{"formula": "β-Si3N4", "sg": "P63/m", "case": "Se on N's site, in its lowest form at each charge", "xc": "r2SCAN meta-GGA", "remark": "a doubtful state; its two charges lie on unlike sites or axes; not checked against measurements", "(-/3-) thermodynamic transition level above the valence band edge [eV]": 3.92, "rate of change with pressure of ET − EV for the (-1/-3) level [meV/GPa]": -27, "rate of change with pressure of EC − ET for the (-1/-3) level [meV/GPa]": 42}
{"formula": "alpha-gallium sesquioxide", "case": "point defect Mg_Ga", "xc": "HSE06 hybrid DFT", "remark": "the host's gap may be too narrow; not checked against measurements", "(+/-) thermodynamic transition level above the valence band edge [eV]": 0.85, "(+/-) thermodynamic transition level below the conduction band edge [eV]": 3.79}
{"formula": "interstitial La in organosilicate glass (SiCOH) with a CH3/Si ratio of 2/3", "case": "mean over cells' lowest sites", "xc": "DD-PBE0 on r2SCAN geometries", "remark": "not checked against measurements; the glass is a bond-switching model", "(2+/+) thermodynamic transition level above the valence band edge [eV]": 4.31, "(+/0) thermodynamic transition level above the valence band edge [eV]": 7.56}
{"formula": "hafnon (hafnium(IV) silicate)", "case": "point defect P_i", "xc": "r2SCAN with HSE06 band edges", "remark": "a lower state may be missing; the host's gap may be too narrow", "(+/-) thermodynamic transition level above the valence band edge [eV]": 4.26, "(+/-) thermodynamic transition level below the conduction band edge [eV]": 2.99, "(-/3-) thermodynamic transition level above the valence band edge [eV]": 5.18, "(-/3-) thermodynamic transition level below the conduction band edge [eV]": 2.07}